{"formula": "rhombohedral Ni2TeSe3", "sg": "#166", "case": "freestanding sheet, 2-layer stack", "xc": "r²SCAN+D3(BJ)", "avg. NN distance rNN [Å]": 2.400, "separation of the outermost nuclei along the surface normal [Å]": 8.536, "mean spacing of neighbouring layers [Å]": 5.462}